{"compound": "Na4Li3Ag2Mg3Te8(1-11) surface", "space_group": "P1", "method": "r2SCAN", "surface energy [J/m²]": 0.30}
{"compound": "HfTa3Si2(112) surface", "space_group": "Cmmm", "method": "r2SCAN", "surface energy [J/m²]": 2.61}
{"compound": "ZnBeAlPN4(102) surface", "space_group": "I-4", "method": "r2SCAN", "surface energy [J/m²]": 2.45}
{"compound": "Sr2YGa2S6F(111) surface", "space_group": "P-421m", "method": "r²SCAN+rVV10", "surface energy [J/m²]": 0.54}
{"compound": "Sr3SbBr3(310) surface", "space_group": "I4132", "method": "r2SCAN", "surface energy [J/m²]": 0.30}
{"compound": "Ti4CuGa11", "space_group": "I4/mmm", "system": "(211) surface", "method": "r2SCAN", "surface energy [J/m²]": 1.07}
{"compound": "Ba3Y2Si3O12(110) surface", "space_group": "Ia-3d", "method": "r2SCAN", "surface energy [J/m²]": 1.27}
{"compound": "ZrGa2", "space_group": "Imma", "system": "(011) surface", "method": "r2SCAN", "surface energy [J/m²]": 1.35}
{"compound": "ZnUO4 (zinc uranate)", "space_group": "Pbcn", "system": "(110)-oriented surface", "method": "r2SCAN", "surface energy [J/m²]": 0.86}
{"compound": "Tl4BrCl3(100) surface", "space_group": "Im-3m", "method": "r²SCAN+rVV10", "surface energy [J/m²]": 0.35}
{"compound": "Be2GeSiN4", "space_group": "Pc", "system": "(110) surface", "method": "r2SCAN", "remark": "may be polar", "surface energy [J/m²]": 2.28}
{"compound": "α-arsenic(II) sulfide(10-1) surface", "method": "r²SCAN+rVV10", "surface energy [J/m²]": 0.18}
{"compound": "Ba2HfZrN4(101) surface", "space_group": "I-4", "method": "r2SCAN", "remark": "may be polar", "surface energy [J/m²]": 1.42}
{"compound": "Li2NbF6(10-10) surface", "space_group": "P-31m", "method": "r2SCAN", "surface energy [J/m²]": 0.34}
{"compound": "LiSrCaMg2AlN4(001) surface", "space_group": "P21/m", "method": "r2SCAN", "surface energy [J/m²]": 1.19}
{"compound": "Cr3Be3C(100) surface", "space_group": "Fd-3m", "method": "r2SCAN", "surface energy [J/m²]": 2.94}